Simulation summary

Al$_5$AgNi$_4$ (P4/mmm); PET-OMat-S (machine-learned potential); stiffness matrix element C44 82.23 GPa; isotropic Poisson ratio (VRH) 0.319; polycrystalline longitudinal sound velocity 5.930 km/s; speed of sound (shear waves, polycrystal) 3.058 km/s; Debye temperature from elastic constants 434.6 K
TiMgN$_2$ (R-3m); SevenNet-0 (machine-learned potential); stiffness matrix element C44 83.07 GPa; isotropic Poisson ratio (VRH) 0.253; polycrystalline longitudinal sound velocity 8.735 km/s; speed of sound (shear waves, polycrystal) 5.024 km/s; Debye temperature from elastic constants 772.3 K
L12 Pd$_3$Ti; PBEsol; stiffness matrix element C44 127.1 GPa; isotropic Poisson ratio (VRH) 0.289; polycrystalline longitudinal sound velocity 5.721 km/s; speed of sound (shear waves, polycrystal) 3.117 km/s; Debye temperature from elastic constants 424.9 K
Cr$_2$S$_3$Se (P3m1); PET-OMat-S+D3(BJ) (machine-learned potential); stiffness matrix element C44 19.19 GPa; isotropic Poisson ratio (VRH) 0.236
ScMn2In4 (I4/mmm); MACE-MPA-0 (machine-learned potential); stiffness matrix element C44 29.80 GPa; isotropic Poisson ratio (VRH) 0.273; polycrystalline longitudinal sound velocity 3.875 km/s; speed of sound (shear waves, polycrystal) 2.164 km/s; Debye temperature from elastic constants 262.1 K
Ba2TlVO6 (R-3), on the lattice of Ba2TlNbO6; PET-OMAD-S (machine-learned potential); stiffness matrix element C44 38.29 GPa; isotropic Poisson ratio (VRH) 0.331; polycrystalline longitudinal sound velocity 4.384 km/s; speed of sound (shear waves, polycrystal) 2.206 km/s; Debye temperature from elastic constants 300.0 K
Mo$_2$TiSi$_2$C$_5$ (P3m1); PET-OMAD-S (machine-learned potential); stiffness matrix element C44 20.46 GPa; isotropic Poisson ratio (VRH) 0.381
HfNb3Si2C6 (P3m1); PET-MAD-S 1.6 (machine-learned potential); stiffness matrix element C44 79.00 GPa; isotropic Poisson ratio (VRH) 0.290; polycrystalline longitudinal sound velocity 7.088 km/s; speed of sound (shear waves, polycrystal) 3.855 km/s; Debye temperature from elastic constants 542.0 K
Ni$_4$CoFe$_3$ (P4/mmm); SevenNet-l3i5 (machine-learned potential); stiffness matrix element C44 133.3 GPa; isotropic Poisson ratio (VRH) 0.325; polycrystalline longitudinal sound velocity 6.152 km/s; speed of sound (shear waves, polycrystal) 3.132 km/s; Debye temperature from elastic constants 466.2 K
Cr$_2$Ta$_5$ (R-3m); PET-OMat-S (machine-learned potential); stiffness matrix element C44 61.49 GPa; isotropic Poisson ratio (VRH) 0.378; polycrystalline longitudinal sound velocity 4.285 km/s; speed of sound (shear waves, polycrystal) 1.896 km/s; Debye temperature from elastic constants 250.8 K
CoLaGe (I4$_1$md); SevenNet-l3i5 (machine-learned potential); stiffness matrix element C44 13.11 GPa; isotropic Poisson ratio (VRH) 0.423; polycrystalline longitudinal sound velocity 3.965 km/s; speed of sound (shear waves, polycrystal) 1.450 km/s; Debye temperature from elastic constants 177.4 K
Ga$_4$InNAs$_4$ (R3m); PET-MAD-S 1.6 (machine-learned potential); stiffness matrix element C44 35.43 GPa; isotropic Poisson ratio (VRH) 0.257; estimated Vickers hardness (empirical correlation) 6.310 GPa; polycrystalline longitudinal sound velocity 4.802 km/s; speed of sound (shear waves, polycrystal) 2.748 km/s; Debye temperature from elastic constants 328.3 K
Zr$_6$SiAs$_2$ (P-62m), cell parameters taken from Zr$_6$SiSb$_2$; PET-OMAD-S (machine-learned potential); stiffness matrix element C44 58.87 GPa; isotropic Poisson ratio (VRH) 0.257; polycrystalline longitudinal sound velocity 4.887 km/s; speed of sound (shear waves, polycrystal) 2.794 km/s; Debye temperature from elastic constants 334.7 K
Al$_3$InN$_4$ (R3m); PET-OMAD-S (machine-learned potential); stiffness matrix element C44 77.05 GPa; isotropic Poisson ratio (VRH) 0.277; estimated Vickers hardness (empirical correlation) 13.83 GPa; polycrystalline longitudinal sound velocity 8.143 km/s; speed of sound (shear waves, polycrystal) 4.523 km/s; Debye temperature from elastic constants 661.2 K
Al$_6$Ga$_2$Mn (P-62m); PBEsol; stiffness matrix element C44 33.52 GPa; isotropic Poisson ratio (VRH) 0.291; polycrystalline longitudinal sound velocity 6.015 km/s; speed of sound (shear waves, polycrystal) 3.268 km/s; Debye temperature from elastic constants 434.2 K
Pb5S4Se (I4/m); PET-OMat-S (machine-learned potential); stiffness matrix element C44 14.52 GPa; isotropic Poisson ratio (VRH) 0.281; polycrystalline longitudinal sound velocity 3.323 km/s; speed of sound (shear waves, polycrystal) 1.834 km/s; Debye temperature from elastic constants 201.1 K